DFT results

According to r2SCAN molecular dynamics, the recoil ejection of HfF from the surface of clean amorphous HfO2 after addition of HF at 0.8 nm⁻² (outward normal recoil of the entire HfF group, E = 27.29 eV (5 Hf-O bonds to the substrate, Hf depth 2.00 Å from the topmost atom), 1.19 nm² lateral cell, 0 K, 1 trajectory, ejected fragment = kicked atoms + ligands carried along − any that split off) (remark: a learned potential made the glass) has a kinetic energy of the departing fragment along the normal (at 91.3 fs) of 7.13 eV, a kinetic energy of the departing fragment along the normal (at 110.8 fs) of 7.85 eV, a kinetic energy of the departing fragment along the normal (at 128.8 fs) of 6.36 eV, a kinetic energy of the departing fragment along the normal (at 149.8 fs) of 5.83 eV, a kinetic energy of the departing fragment along the normal (at 170.8 fs) of 4.94 eV and a kinetic energy of the departing fragment along the normal (at 194.8 fs) of 3.81 eV.